Computed values

Task: estimate the evGW@r2SCAN result for CaSrNCl (space group R3m).
Answer: computed lowest direct bandgap 3.967 eV

Q: What does PET-OMat-S (machine-learned potential) give for CaPtWO6 (space group P312)?
A: The bulk modulus K is 97 GPa.

Q: What does GGA-PBEsol give for Al3Ru4W (space group I4/mmm) (-1.5% uniaxial deformation along [100]) (remark: without LO-TO splitting)?
A: The ω_max(Γ) is 373 cm⁻¹.

Task: estimate the revM06 result for Mg3SSe2 (space group Immm).
Answer: computed lowest direct bandgap 4.623 eV

Q: What does r²SCAN give for Ag2Zn (space group I4/mmm) (remark: without LO-TO splitting)?
A: The ω_max(Γ) is 167 cm⁻¹.

Q: What does GGA-PBEsol give for Al3CoRu2 (space group Cmmm)?
A: The elastic Debye temperature θD is 551.2 K.

Q: What does r2SCANh give for AgCuGa2O4 (space group P-6m2) (-3.6% biaxial strain in the (0001) plane, other dimensions held)?
A: The computed bandgap energy is 1.7 eV.

Task: estimate the HSE06+D3(BJ) result for ordered GeS0.5Se0.5Te (space group P3m1).
Answer: density of states within about 0.4 eV of the Fermi energy 0.374 states/eV per atom

Q: What does PET-MAD-S 1.6 (machine-learned potential) give for Cu4Si (space group Im-3m)?
A: The bulk modulus K is 106 GPa.

Task: estimate the rev-vdW-DF2 result for CoGa2 (space group P4/mmm) (-2% biaxial strain in the (110) plane).
Answer: cell volume per atom 15 Å3/atom

Task: estimate the HSE result for SnIn2MgAs4 (space group I-42m).
Answer: computed bandgap energy 0.8 eV

Q: What does MACE-MPA-0 (machine-learned potential) give for Au2MgGeO4 (space group I-4) (with the lattice vectors of MgAg2GeO4)?
A: The frequency of the lowest Γ-point optical mode (negative values denote imaginary frequencies) is -93.65 cm⁻¹.

Task: estimate the GGA-PBEsol result for Sn7Si (space group R3m) (remark: without LO-TO splitting).
Answer: ω_max(Γ) 310 cm⁻¹

Q: What does r²SCAN give for TiTaSi (space group I4/mmm)?
A: The basal-plane ρe-ph at room temperature is 16.95 μΩ-cm, the phonon-limited resistivity along the c axis at room temperature is 36.39 μΩ-cm, the electron-phonon coupling constant λ is 0.331 and the electronic mean free path at room temperature is 6.908 nm.

Task: estimate the rVV10 result for Sn2HfS6 (space group R-3) (pressure: 1.5 GPa) (remark: without LO-TO splitting).
Answer: ω_max(Γ) 320 cm⁻¹

Q: What does PET-OMat-S+D3(BJ) (machine-learned potential) give for KGeP (space group P3m1) (remark: without LO-TO splitting)?
A: The ω_max(Γ) is 349 cm⁻¹.

Q: What does LDA give for CuRhZrMg (space group F-43m)?
A: The bulk modulus K is 144 GPa.

Task: estimate the r²SCAN result for Ta2O5 (tantala) (space group C2/m) (remark: without LO-TO splitting).
Answer: ω_max(Γ) 1009 cm⁻¹

Task: estimate the SG4 result for Rb2CsAs (space group Fm-3m).
Answer: cell volume per atom 38 Å3/atom

Task: estimate the GGA-PBEsol result for Mo4C2SiGe (space group P-6m2).
Answer: frequency of the lowest Γ-point optical mode (negative values denote imaginary frequencies) 78.45 cm⁻¹

Q: What does r²SCAN give for Al2SbBi (space group P-4m2)?
A: The cell volume per atom is 31 Å3/atom.

Task: estimate the SevenNet-0 (machine-learned potential) result for AlCu2BS4 (space group I-4) (biaxially strained by +1.6% in the (001) plane, cell otherwise fixed) (remark: without LO-TO splitting).
Answer: ω_max(Γ) 537 cm⁻¹

Q: What does HSE give for Ag3PO4 (space group P-3m1)?
A: The a is 6.833 angstrom, the cell length c is 5.748 angstrom, the volumetric mass density is 5.981 g/cc, the average distance from each atom to its closest neighbor is 1.812 angstrom, the minimum first-shell distance around Ag is 2.261 angstrom and the longest Ag–neighbour distance in the first coordination sphere is 2.675 angstrom.
As measured, Ag3PO4 (cubic, P-43n) has a density of 6.37 g/cm³ (298 K).

Q: What does GGA-PBEsol give for HfTi3CN3 (space group Pm-3m)?
A: The bulk modulus K is 286 GPa.